Simulation summary

When Mg on Si's site in 4H-SiC (space group P63mc) (on the quasi-cubic site of Si, net spin 3 μB at charge +1 and 2 μB at charge 0) is calculated with DD-r2SCAN (remark: such barriers missed their lab check, and real ones can be far lower), the Eb (Marcus), hole capture, q = 0 is 0.01 eV.
We ran DD-r2SCAN on a Mn substitutional in Si (elemental silicon) (net spin 3 μB at charge 0 and 4 μB at charge -1) (remark: may be a broken-symmetry spin state; such barriers missed their lab check, and real ones can be far lower) and found that its Marcus barrier for electron capture in charge state 0 is 0.42 eV and its Eb (Marcus), hole capture, q = -1 is 0.74 eV.
When a Sc–H defect pair (Sc_Hf–H_i) in monoclinic hafnium dioxide (space group P21/c, No. 14) (net spin 1 μB at charge -1 and 0 μB at charge -2) is calculated with r2SCAN (remark: one charge is never the lowest (negative U); the pair isn't bound at some charges; one vibration describes it poorly; the host also self-traps holes; from an extrapolated curve; such barriers missed their lab check, and real ones can be far lower), the Eb (Marcus), hole capture, q = -2 is 0.00 eV.
When a Pd-on-Si substitution in zinc blende SiGe (an ordered alloy, net spin 0 μB at charge 0 and 1 μB at charge -1) is calculated with DD-r2SCAN (remark: the same atoms are lower as another defect; the spin is unsure; other motions may carry the capture; the carrier changes its orbital on the way; such barriers missed their lab check, and real ones can be far lower), the Eb (Marcus), hole capture, q = -1 is 0.55 eV.
When a W-on-Ga substitution in monoclinic gallia (on the Ga site with 6 O neighbours at a mean 2.00 Å, net spin 0 μB at charge +3 and 1 μB at charge +2) is calculated with HSE06 (remark: such barriers missed their lab check, and real ones can be far lower), the Marcus barrier for electron capture in charge state +3 is 0.29 eV.
When a B-on-Al substitution in AlN (aluminium nitride) (net spin 1 μB at charge +1 and 0 μB at charge 0) is calculated with DD-r2SCAN (remark: from an extrapolated curve; such barriers missed their lab check, and real ones can be far lower), the Marcus barrier for electron capture in charge state +1 is 1.91 eV, the classical hole capture barrier at charge 0 from the configuration coordinate diagram is 0.16 eV and the Eb (Marcus), hole capture, q = 0 is 0.05 eV.
When a Sn–vacancy defect pair (Sn_Ga–V_Ga) in GaN (gallium(III) nitride) (net spin 2 μB at charge 0 and 1 μB at charge -1) is calculated with HSE06 (remark: the carrier changes its orbital on the way; such barriers missed their lab check, and real ones can be far lower), the Marcus barrier for electron capture in charge state 0 is 0.52 eV and the Eb (Marcus), hole capture, q = -1 is 0.38 eV.
We ran HSE06 on a Si self-interstitial in beta-trisilicon tetranitride (space group P63/m, No. 176) (net spin 0 μB at charge +2 and 1 μB at charge +1) (remark: other motions may carry the capture; such barriers missed their lab check, and real ones can be far lower) and found that its Eb (Marcus), hole capture, q = +1 is 0.73 eV.
When the O vacancy in A-type lanthanum(III) oxide (on the O site with 4 La neighbours at a mean 2.39 Å, net spin 0 μB at charge +2 and 1 μB at charge +1, in a metastable form at charge +1) is calculated with HISS (remark: such barriers missed their lab check, and real ones can be far lower), the Marcus barrier for electron capture in charge state +2 is 0.04 eV.
We ran r2SCAN on a vanadium-on-In substitution in bixbyite indium sesquioxide (on the In site with 6 O neighbours at a mean 2.19 Å, net spin 0 μB at charge +2 and 1 μB at charge +1) (remark: from an extrapolated curve; such barriers missed their lab check, and real ones can be far lower) and found that its Marcus barrier for electron capture in charge state +2 is 0.05 eV.
We ran r2SCAN on an As-on-Si substitution in α-quartz silicon dioxide (net spin 0 μB at charge +1 and 1 μB at charge 0) (remark: one charge is never the lowest (negative U); other motions may carry the capture; such barriers missed their lab check, and real ones can be far lower) and found that its Marcus barrier for electron capture in charge state +1 is 0.05 eV.
We ran HSE06 on Au on Ge's site in diamond-cubic Ge (space group Fd-3m) (net spin 1 μB at charge 0 and 0 μB at charge -1) (remark: the spin is unsure; such barriers missed their lab check, and real ones can be far lower) and found that its Marcus barrier for electron capture in charge state 0 is 1.04 eV.
When an Os-on-Zr substitution in m-zirconium oxide (net spin 2 μB at charge +2 and 3 μB at charge +1) is calculated with DD-r2SCAN (remark: a lower electronic state was found; the carrier changes its orbital on the way; the host also self-traps holes; such barriers missed their lab check, and real ones can be far lower), the Eb (Marcus), hole capture, q = +1 is 0.00 eV.
We ran r2SCAN on the As vacancy in GaAs (gallium(III) arsenide) (net spin 1 μB at charge 0 and 0 μB at charge -1) (remark: one charge is never the lowest (negative U); one vibration describes it poorly; from an extrapolated curve; such barriers missed their lab check, and real ones can be far lower) and found that its Marcus barrier for electron capture in charge state 0 is 0.00 eV, its classical hole capture barrier at charge -1 from the configuration coordinate diagram is 0.03 eV and its Eb (Marcus), hole capture, q = -1 is 0.00 eV.
When a Li–vacancy defect pair (Li_Zn–V_In) in InGaZnO4 (indium gallium zinc oxide) (space group P2/m, No. 10) (with its cations ordered, on the In site with 6 O neighbours at a mean 2.19 Å, net spin 1 μB at charge -1 and 2 μB at charge -2, in a metastable form at charge -1) is calculated with HISS (remark: may be a broken-symmetry spin state; one charge is never the lowest (negative U); other motions may carry the capture; the carrier changes its orbital on the way; such barriers missed their lab check, and real ones can be far lower), the Marcus barrier for electron capture in charge state -1 is 0.31 eV.
We ran DD-r2SCAN on the Hf vacancy in hafnon (hafnium orthosilicate) (net spin 1 μB at charge +1 and 0 μB at charge 0) (remark: the carrier changes its orbital on the way; such barriers missed their lab check, and real ones can be far lower) and found that its Eb (Marcus), hole capture, q = 0 is 0.01 eV.